DFT results

Rb3ErV2O8 (P-3m1), +2.4% biaxial strain in the (11-20) plane by CHGNet 0.3.0 (machine-learned potential) (remark: not the ground state) → E_strained − E_unstrained 4.466 meV atom⁻¹, average in-plane stress (tensile positive) 1.595 GPa